We ran r2SCAN on a Sb-substituted Ge dangling-bond site (two Ge and one O back-bonds) near the Al₂O₃/Ge(001) interface (at a depth of 0.8 Å in Ge, measured from interface 1 between its upper (001) face and Al₂O₃) (remark: one site in one model; shallow levels aren't counted) and found that its defect charge stable across the Ge bandgap is 0.00 e.
When V_O near the GeO₂/Ge(110) interface (z = 4.4 Å into a-GeO₂ (z = 0 at interface 1), bonding neighbors: 2 Ge) is calculated with r2SCAN (remark: one site in one model; shallow levels aren't counted), the defect charge stable across the Ge bandgap is 0.00 e.